[harmonic transition-state theory on RPBE//rev-vdW-DF2] splitting of RhCl(CO)* into co-products RhCl* and CO* on the (211) face of rhodium: log10 k_fwd (s⁻¹) at 200 °C = 10.6, log10 k_fwd (s⁻¹) at 300 °C = 11.1, log10 k_fwd (s⁻¹) at 400 °C = 11.4, log10 of the site-normalized backward rate constant in s⁻¹ at unit coverages, 300 °C = 8.8
[harmonic transition-state theory on RPBE//rev-vdW-DF2] the reaction MoOCl4* → MoCl4* + O* on Mo(110) precovered with 7.1 CH3 per nm², 1.12 nm² cell (remark: the layer rearranges into a higher form than its reference, and a lower one may exist; the barrier may be too high, as the path starts above the reactants' lowest state; may be too fast, as any rise to the separated fragments isn't counted): log10 k_fwd (s⁻¹) at 200 °C = 3.6, log10 k_fwd (s⁻¹) at 300 °C = 5.2, log10 k_fwd (s⁻¹) at 400 °C = 6.3